Computed values

Task: estimate the DFT-LDA result for Si₂TeS₃ in No. 5 (remark: doubtful: it includes the strain energy of another functional's geometry).
Answer: E_f -0.50 eV per atom

Q: What does MACE-MPA-0 (machine-learned potential) give for FePdNiPt in P4/mmm (1 + 1 superlattice)?
A: The GH is 88.81 GPa, the VRH Young's modulus is 231.9 GPa, the C11 is 287.6 GPa, the C12 is 154.7 GPa, the C13 is 161.7 GPa and the C33 is 261.9 GPa.

Q: What does DFT (PBEsol) give for KLaHfTiO₆ in No. 25 (periodic 2/2 multilayer) (remark: doubtful)?
A: The harmonic average of the effective mass of holes over crystal directions is 1.786 m_0.

Task: estimate the PBE+D3(BJ) result for a two-dimensional crystal of HfSeTe (parallel-stacked bilayer, Te on top of Se).
Answer: vacuum work function 4.82 eV

Task: estimate the PET-OMat-S (machine-learned potential) result for Ga4PAsBiSb in Cm (1 + 1 superlattice).
Answer: E_f -0.14 eV per atom

Task: estimate the DFT (PBEsol) result for ZrSnSe4 in P2/m (remark: doubtful).
Answer: density of states within about 0.4 eV of the Fermi energy 0.268 states/eV per atom

Q: What does DFT (PBEsol) give for CdZnSeTe in No. 160?
A: The cell volume per atom is 28.0 Å³/atom.

Q: What does DFT (r2SCAN) give for Nb3Sb in Pm-3n?
A: The density of states within about 0.4 eV of the Fermi energy is 0.541 states/eV per atom.

Q: What does DFT (PBE) give for Pt₃SnPbTeS in No. 160 (periodic 1/1 multilayer)?
A: The cell volume per atom is 23.7 Å³/atom.

Task: estimate the PET-OMat-S (machine-learned potential) result for Al₂Ga₂P₂AsSb in No. 81 (periodic 2/2 multilayer).
Answer: E_f -0.37 eV per atom

Task: estimate the DFT (PBEsol) result for ZnHfO₃ in No. 167.
Answer: E_f -2.70 eV per atom

Q: What does HSE06@PBE give for a two-dimensional crystal of WS₂ (bilayer, 0° twist, S atop S)?
A: The valence band maximum below the vacuum level is 5.73 eV.

Task: estimate the rSCAN result for TaTiRu2Rh2Co2 in Pmmm (1 + 1 superlattice).
Answer: density of states within about 0.4 eV of the Fermi energy 0.950 states/eV per atom

Q: What does DFT (r2SCAN) give for Ba₂ZrTiO₆ in No. 123 (periodic 2/2 multilayer)?
A: The electron effective mass m* is 0.73 m_0.

Q: What does DFT (r2SCAN) give for NbMoS₄ in No. 8 (remark: doubtful)?
A: The density of states within about 0.4 eV of the Fermi energy is 0.408 states/eV per atom.

Q: What does PBE0@PBE give for sinoite (Si₂N₂O)?
A: The theoretical bandgap is 7.37 eV.

Task: estimate the DFT (PBEsol) result for Mn₂CoNiSi₂ in No. 164 (periodic 2/2 multilayer).
Answer: theoretical density 7.130 g/cm³, average nearest-neighbor distance ⟨dNN⟩ 2.332 angstrom, lattice constant a 3.909 angstrom, lattice parameter c 9.985 angstrom, mean bond length at the Co site for 11-fold coordination 2.458 angstrom and mean bond length at the Ni site for 11-fold coordination 2.497 angstrom

Task: estimate the MEAM (force field) result for L10 NiPd (periodic 1/1 multilayer).
Answer: cell volume per atom 13.1 Å³/atom

Task: estimate the RPBE result for WMoCo3Ni3 in P3m1 (2 + 2 superlattice).
Answer: E_f -0.04 eV per atom

Q: What does TPSS give for ZrSi2CGe2 in Imm2 (remark: doubtful: it includes the strain energy of another functional's geometry)?
A: The E_f is 0.10 eV per atom.

Task: estimate the SevenNet-0 (machine-learned potential) result for SnPbGeSi in No. 115 (periodic 4/4 multilayer).
Answer: cell volume per atom 30.6 Å³/atom

Task: estimate the PBE+D3(BJ) result for Hf₂SeTe₃ in No. 156.
Answer: theoretical density 8.241 g/cm³, average nearest-neighbor distance ⟨dNN⟩ 2.802 angstrom, lattice constant a 3.828 angstrom, lattice parameter c 13.00 angstrom and mean bond length at the Hf site for 6-fold coordination 2.820 angstrom

Q: What does PBE+D3(BJ) give for Sb4S2TeSeI4 in Pm (1 + 1 superlattice)?
A: The mean bond length at the Se site for 3-fold coordination is 2.750 angstrom and the mean bond length at the Te site for 3-fold coordination is 2.912 angstrom.

Task: estimate the DFT (PBEsol) result for AuCuSn2 in Pmma.
Answer: E_f -0.13 eV per atom